DFT results

amorphous HfO2 between TaN(001) electrodes, model's 3 Hf atoms bonded to seven O and one N in the amorphous HfO2 in a stack by PBEsol on r2SCAN geometries (remark: atoms' shifts narrowly missed their lab check; one small model of the interface; the shift's zero is unsure by a few tenths of an eV; the frozen core made Hf's shifts 21% too large in test molecules) → mean initial-state Hf 4f binding-energy shift (relative to the mean line 3 to 5.5 Å from the metal in the amorphous HfO2) 0.01 eV, lowest initial-state Hf 4f binding-energy shift (relative to the mean line 3 to 5.5 Å from the metal in the amorphous HfO2) -0.41 eV, highest initial-state Hf 4f binding-energy shift (relative to the mean line 3 to 5.5 Å from the metal in the amorphous HfO2) 0.34 eV